Simulation summary

When HgZn2SeTe2 (I-4m2) is calculated with Stillinger-Weber (force field), the lowest zone-centre optic mode frequency (negative when imaginary) is 58.97 cm^-1.
We ran non-SCC DFTB (tight binding) on alpha-quartz silica (+1.5% biaxial strain in the (0001) plane) and found that its lowest zone-centre optic mode frequency (negative when imaginary) is 100.5 cm^-1.
When B2 nickel monoaluminide (+1.5% biaxial strain in the (001) plane, other dimensions held) is calculated with DFT-PBEsol, the lowest zone-centre optic mode frequency (negative when imaginary) is 282.2 cm^-1.
When indium nitride is calculated with PBEsol+D3(BJ), the lowest zone-centre optic mode frequency (negative when imaginary) is 82.42 cm^-1.
When GaMo2 (P6_3/mmc) is calculated with PET-MAD-S 1.6 (machine-learned potential), the lowest zone-centre optic mode frequency (negative when imaginary) is -94.67 cm^-1.
We ran PBE+D3(BJ) on W2SSe3 (P3m1) (-1.5% uniaxial strain along [1-100]) and found that its lowest zone-centre optic mode frequency (negative when imaginary) is 27.64 cm^-1, its ε∞ (isotropic average) is 12.80 and its long-wavelength index of refraction (isotropic average) is 3.577.
When TiNb3Se8 (C2/m) is calculated with SevenNet-l3i5 (machine-learned potential), the lowest zone-centre optic mode frequency (negative when imaginary) is -31.55 cm^-1.
When zinc oxide (-1.6% uniaxial strain along [1-100]) is calculated with MACE-MPA-0 (machine-learned potential), the lowest zone-centre optic mode frequency (negative when imaginary) is 92.06 cm^-1.
When CrAl3 (Pm-3m) is calculated with DFT-PBE, the lowest zone-centre optic mode frequency (negative when imaginary) is 221.0 cm^-1.
When NiW (P4/mmm) (-0.8% biaxial strain in the (001) plane) is calculated with DFT (LDA), the lowest zone-centre optic mode frequency (negative when imaginary) is 172.3 cm^-1.
We ran SevenNet-0 (machine-learned potential) on TlAgGe2O6 (R-3) and found that its lowest zone-centre optic mode frequency (negative when imaginary) is 20.30 cm^-1.
We ran PBEsol+D3 on ordered CdS0.5Se0.5 (P4/mmm) (+1.6% uniaxial strain along [001]) and found that its lowest zone-centre optic mode frequency (negative when imaginary) is 48.63 cm^-1.
We ran PBE+D4 on MgZnSe2 (R3m) (remark: doubtful) and found that its lowest zone-centre optic mode frequency (negative when imaginary) is 40.66 cm^-1.
We ran PET-MAD-S 1.6 (machine-learned potential) on ordered ZnGe0.5Si0.5N2 (Pc) and found that its lowest zone-centre optic mode frequency (negative when imaginary) is 138.5 cm^-1.
When ordered HgS0.25Se0.75 (Cm) is calculated with MACE-MPA-0 (machine-learned potential), the lowest zone-centre optic mode frequency (negative when imaginary) is 19.25 cm^-1.
When GaIn5P6 (P-4m2) is calculated with PET-MAD-S 1.6+D3(BJ) (machine-learned potential), the lowest zone-centre optic mode frequency (negative when imaginary) is 48.50 cm^-1.
When SnCuAuIn (P3m1) is calculated with MACE-MPA-0 (machine-learned potential), the lowest zone-centre optic mode frequency (negative when imaginary) is 73.87 cm^-1.
When ordered Si0.5Ge0.5 (I-4m2) is calculated with DFT (LDA), the lowest zone-centre optic mode frequency (negative when imaginary) is 108.1 cm^-1.
When BiLiTe2 (R-3m) is calculated with PW91, the lowest zone-centre optic mode frequency (negative when imaginary) is 55.01 cm^-1.
We ran GFN1-xTB (tight binding) on indium phosphide (+2.4% shear strain between [110] and [001]) and found that its lowest zone-centre optic mode frequency (negative when imaginary) is 330.5 cm^-1.
We ran GFN1-xTB (tight binding) on Si2CGe (P3m1) (-3.6% uniaxial strain along [0001], other dimensions held) and found that its lowest zone-centre optic mode frequency (negative when imaginary) is 84.00 cm^-1.
We ran PET-OMat-S (machine-learned potential) on Co4MoTi (Pmma) and found that its lowest zone-centre optic mode frequency (negative when imaginary) is -47.14 cm^-1.
We ran DFT-PBEsol on ordered Cd0.5Hg0.5S (P3m1) (+2.4% biaxial strain in the (10-10) plane, other dimensions held) and found that its lowest zone-centre optic mode frequency (negative when imaginary) is 35.45 cm^-1.
When ordered AlP0.5As0.25Sb0.25 (P-42m) (-2.4% uniaxial strain along [110]) is calculated with MACE-MPA-0 (machine-learned potential), the lowest zone-centre optic mode frequency (negative when imaginary) is 86.77 cm^-1.